Calculated properties

When the (1 1 0) surface of Pd4TaMg3 (space group P4/mmm) (8.3 Å slab) is calculated with DFT (r2SCAN), the avg. NN distance rNN is 2.689 angstrom, the slab thickness between the outermost nuclei is 6.769 angstrom and the minimum atomic pair distance r_min is 2.628 angstrom.
We ran DFT (r2SCAN) on the (1 1 0) surface of CoFeMnV (space group F-43m) (6.0 Å slab) (remark: doubtful) and found that its avg. NN distance rNN is 2.464 angstrom, its slab thickness between the outermost nuclei is 4.228 angstrom and its minimum atomic pair distance r_min is 2.400 angstrom.
We ran DFT (r2SCAN) on the (110) surface of Sr2GeO4 (space group P21/m) (7.9 Å film) and found that its avg. NN distance rNN is 1.966 angstrom, its slab thickness between the outermost nuclei is 7.624 angstrom and its minimum atomic pair distance r_min is 1.746 angstrom.
We ran DFT (r2SCAN) on the (0 0 1) surface of CuCo6Ti5 (space group Immm) (6.0 Å slab) and found that its avg. NN distance rNN is 2.420 angstrom, its slab thickness between the outermost nuclei is 4.382 angstrom and its minimum atomic pair distance r_min is 2.353 angstrom.
When a (11-20) slab of AlB2 (roughly 8 Å in thickness, outermost Al sites occupied by Cd) is calculated with DFT (PBEsol), the avg. NN distance rNN is 1.916 angstrom, the thickness d from the bottommost to the topmost atom is 7.508 angstrom and the nearest-neighbor distance between a substituted site and the rest of the film is 2.545 angstrom.
When a sheet of CrAlSe3 (space group P21/m) (1 layer) is calculated with r2SCAN+rVV10, the avg. NN distance rNN is 2.400 angstrom, the thickness d from the bottommost to the topmost atom is 7.237 angstrom, the length of lattice vector a is 3.726 angstrom and the length of lattice vector b is 6.246 angstrom.
We ran DFT (PBEsol) on a (110) slab of Al3Sc2La (ca. 12 Å thick, in the ordered crystal's own setting, outermost Al sites occupied by In) and found that its avg. NN distance rNN is 2.942 angstrom, its thickness d from the bottommost to the topmost atom is 10.41 angstrom and its nearest-neighbor distance between a substituted site and the rest of the film is 2.918 angstrom.
We ran DFT (r2SCAN) on the (100) surface of Sr2Ag2Ga (space group C2/c) (5.0 Å film) and found that its avg. NN distance rNN is 2.869 angstrom, its slab thickness between the outermost nuclei is 3.223 angstrom and its minimum atomic pair distance r_min is 2.719 angstrom.
We ran DFT (PBEsol) on the (001) surface of Gd2CoAl4Ge2 (space group I4/mmm) (9.7 Å film) and found that its avg. NN distance rNN is 2.610 angstrom, its slab thickness between the outermost nuclei is 6.950 angstrom and its minimum atomic pair distance r_min is 2.414 angstrom.
When the (0 0 1) surface of CuPd8Si2 (space group Immm) (17.1 Å slab) is calculated with DFT (r2SCAN), the avg. NN distance rNN is 2.506 angstrom, the slab thickness between the outermost nuclei is 15.43 angstrom and the minimum atomic pair distance r_min is 2.377 angstrom.
When the (11-20) surface of Al7Ag2 (space group P-31m) (5.1 Å slab) is calculated with DFT (r2SCAN), the avg. NN distance rNN is 2.591 angstrom, the slab thickness between the outermost nuclei is 3.628 angstrom and the minimum atomic pair distance r_min is 2.554 angstrom.
We ran DFT (r2SCAN) on the (1 0 0) surface of Ni2SrSi2N (space group I4/mmm) (3.8 Å slab) and found that its avg. NN distance rNN is 2.022 angstrom, its slab thickness between the outermost nuclei is 2.189 angstrom and its minimum atomic pair distance r_min is 1.715 angstrom.